{"formula": "TiV2Si6", "sg": "C222", "case": "(001) surface, 6.4 Å film", "xc": "LDA", "net spin moment [Bohr magnetons per atom]": 0.2}